{"formula": "HfNiRuGa", "sg": "F4̄3m, no. 216", "xc": "r2SCAN", "total DOS at the Fermi energy calculated with SOC [per eV per atom]": 0.58}
{"formula": "RbMnPuBr₆", "sg": "P3̄1c, no. 163", "xc": "r2SCAN+U", "distance to the convex hull [meV/atom]": 20, "ρ [g/cm^3]": 4.17}
{"formula": "SrSn(IO₃)₆", "sg": "R3̄, no. 148", "xc": "r2SCAN", "strontium electric field gradient (Vzz) [×10²¹ V/m²]": 5.75, "η of the EFG at Sr": 0.00, "magnitude of the Sr quadrupole coupling constant [MHz]": 42.4, "highest Sr NQR frequency [MHz]": 7.07, "tin electric field gradient (Vzz) [×10²¹ V/m²]": -1.10, "η of the EFG at Sn": 0.00}
{"formula": "Rb₃Pb₄F₁₂", "sg": "Im3̄, no. 204", "xc": "r2SCAN", "absorption cross section per particle volume (C_abs/V) for a small sphere immersed in water, 400 to 700 nm [μm²/μm³]": 0.44, "absorption cross section per particle volume (C_abs/V) for a small sphere immersed in water, 700 to 1350 nm [μm²/μm³]": 2.9}
{"formula": "Na₃HPo", "sg": "Pm3̄m, no. 221", "xc": "r2SCAN shifted to the HSE06 gap + spin-orbit coupling", "RI (long-wavelength limit)": 2.28, "optical permittivity ε_opt": 5.20, "index of refraction n for 589 nm light": 2.58, "E_onset (direct absorption, α = 1/μm) [eV]": 2.32, "calculated absorption threshold measured from the band-gap energy [eV]": 0.02, "E_onset (direct absorption, α = 10/μm) [eV]": 2.92}
{"formula": "Mn₂FeGe", "sg": "F4̄3m, no. 216", "xc": "r2SCAN", "average volume per atom [Å^3/atom]": 12.9}
{"formula": "La₇Ru₂Ag₂", "sg": "Cmmm, no. 65", "xc": "r2SCAN", "distance between nearest silver atoms [Å]": 2.70, "closest La–Ru contact distance [Å]": 2.79}
{"formula": "C₁₀H₈Cl₂HgN₂S₂", "sg": "C2/c, no. 15", "xc": "r2SCAN+rVV10", "modulus of elasticity in shear [GPa]": 4.1, "elastic modulus [GPa]": 11.1, "Poisson's ratio": 0.34, "ρ [g/cm^3]": 2.40, "bulk modulus B [GPa]": 11.1, "universal anisotropic index": 7.0}
{"formula": "La2CrNpS6", "sg": "P21/c", "xc": "r2SCAN", "mean Bader charge on lanthanum atoms [e]": 1.95, "mean Bader charge on chromium atoms [e]": 1.41, "mean Bader charge on neptunium atoms [e]": 1.86, "mean Bader charge on sulfur atoms [e]": -1.20}
{"formula": "MnFeZn₂", "sg": "Cmmm, no. 65", "xc": "r2SCAN", "worst-axis ρ0λ [×10⁻¹⁶ Ω m²]": 12.5, "spin polarization of the current [%]": 58}
{"formula": "Sr₃Sc₂HfAs₆", "sg": "C2/m, no. 12", "xc": "r2SCAN+rVV10", "bare intraband plasma frequency ħω_p [eV]": 3.13, "minimum Drude plasma frequency over polarization directions [eV]": 2.48, "lowest plasmon frequency [eV]": 15.22, "solar absorptance at zero transmittance [%]": 61, "fraction of daylight transmitted by a 10-nm-thick film [%]": 45, "hyperbolic bandwidth [eV]": 0.00}
{"formula": "TaNbNi", "sg": "Fmmm, no. 69", "xc": "r2SCAN", "average volume per atom [Å^3/atom]": 15.5}
{"formula": "Ba₃Mg₃In₈", "sg": "Immm, no. 71", "xc": "r2SCAN", "calculated VBM–CBM gap [eV]": 0.00}
{"formula": "Gd₂Ge₂O₇", "sg": "P4₁2₁2, no. 92", "xc": "r2SCAN", "splitting between the top valence band and the next same-spin band [eV]": 0.00}
{"formula": "Sr6PdPt", "sg": "Amm2", "xc": "r2SCAN+rVV10", "R(450 nm) [%]": 41, "R(550 nm) [%]": 56, "R(633 nm) [%]": 63, "R(650 nm) [%]": 63}
{"formula": "Pb₂NbO₂(SeO₃)₂Cl", "sg": "P2₁, no. 4", "xc": "r2SCAN", "elastic constant C11 [GPa]": 38.9, "elastic constant C12 [GPa]": 23.0, "elastic constant C13 [GPa]": 24.5, "elastic constant C22 [GPa]": 102, "elastic constant C23 [GPa]": 15.6, "elastic constant C33 [GPa]": 94.4}
{"formula": "Cs3K3CoF8", "sg": "C2/m", "xc": "r2SCAN+U", "electron effective mass for density of states calculations [m₀]": 0.48, "effective density of states in the conduction band at room temperature [cm⁻³]": 8.2e+18, "splitting between the lowest CB and the next like-spin CB [eV]": 0.63, "separation between the spin-up and spin-down conduction band minima [eV]": 0.04, "density-of-states mass md* for holes [m₀]": 15, "effective density of states in the valence band at room temperature [cm⁻³]": 1.4e+21}
{"formula": "Na₂LiUO₄", "sg": "I4/mmm, no. 139", "xc": "r2SCAN+U", "average volume per atom [Å^3/atom]": 13.0}
{"formula": "ordered Cs₀.₅K₀.₅SnBi", "sg": "P3m1, no. 156", "xc": "r2SCAN shifted to the HSE06 gap + spin-orbit coupling", "calculated absorption threshold measured from the band-gap energy [eV]": 0.11, "E_onset (direct absorption, α = 10/μm) [eV]": 1.20, "direct contribution to the absorption coefficient at 589 nm [per μm]": 39, "ideal solar cell efficiency for a 0.5 μm thick absorber with direct absorption only [%]": 0.5}
{"formula": "Tl₂CS₃", "sg": "C2/c, no. 15", "xc": "r2SCAN+rVV10", "modulus of elasticity in shear [GPa]": 8.3, "elastic modulus [GPa]": 22.0, "Poisson's ratio": 0.32, "ρ [g/cm^3]": 6.04, "bulk modulus B [GPa]": 18.6, "universal anisotropic index": 1.9}
{"formula": "MnCoSi2", "sg": "P21", "xc": "r2SCAN", "normalized volume derivative of the magnetic moment, (V/M)(dM/dV)": 1.14, "bulk modulus B [GPa]": 204}
{"formula": "SrY2Au2", "sg": "P4/mbm", "xc": "r2SCAN", "closest Y–Au contact distance [Å]": 3.09, "closest Sr–Au contact distance [Å]": 3.25}
{"formula": "Sc₆Ru₅In", "sg": "Immm, no. 71", "xc": "r2SCAN", "R(450 nm) [%]": 40, "R(550 nm) [%]": 44, "R(633 nm) [%]": 50, "R(650 nm) [%]": 51}
{"formula": "TiNbWAl", "sg": "P4mm, no. 99", "xc": "r2SCAN", "modulus of elasticity in shear [GPa]": 73.6, "elastic modulus [GPa]": 193, "Poisson's ratio": 0.31, "ρ [g/cm^3]": 8.87, "bulk modulus B [GPa]": 169, "universal anisotropic index": 0.06}
{"formula": "RuOF2", "sg": "Pca21", "xc": "r2SCAN+rVV10", "remark": "elastically unstable", "ρ [g/cm^3]": 5.73}
{"formula": "PbCuTe₂O₇", "sg": "Pbcm, no. 57", "xc": "r2SCAN", "net magnetization [Bohr magnetons per atom]": 0.00}
{"formula": "Ba₂NpTiO₆", "sg": "Fm3̄m, no. 225", "xc": "r2SCAN+U", "net magnetization [Bohr magnetons per atom]": 0.00}
{"formula": "C₁₉H₁₆N₄O", "sg": "Cc, no. 9", "xc": "r2SCAN+rVV10 shifted to the HSE06 gap", "E_onset (direct absorption, α = 1/μm) [eV]": 3.66, "calculated absorption threshold measured from the band-gap energy [eV]": 0.00, "E_onset (direct absorption, α = 10/μm) [eV]": 3.69, "direct contribution to the absorption coefficient at 589 nm [per μm]": 0.00, "ideal solar cell efficiency for a 0.5 μm thick absorber with direct absorption only [%]": 0.7}
{"formula": "Rb₂Ga₂Sb₂Se", "sg": "C2/m, no. 12", "xc": "r2SCAN + spin-orbit coupling", "bandgap (r2SCAN, SOC included) [eV]": 0.18}
{"formula": "La₅Sb₃Br", "sg": "P6₃/mcm, no. 193", "xc": "r2SCAN+rVV10", "mean ε2 over 800–2500 nm (interband only, no Drude term)": 23}
{"formula": "LaAgPoS", "sg": "R3̄m, no. 166", "xc": "r2SCAN+rVV10 shifted to the HSE06 gap", "ordinary refractive index at 589 nm": 3.66, "index of refraction for c-polarized light (589 nm)": 3.56}
{"formula": "Sc₃MgAg₄", "sg": "P4/mmm, no. 123", "xc": "r2SCAN", "elastic constant C11 [GPa]": 104, "elastic constant C12 [GPa]": 71.8, "elastic constant C13 [GPa]": 70.4, "elastic constant C33 [GPa]": 109, "elastic constant C44 [GPa]": 48.7, "elastic constant C66 [GPa]": 53.2}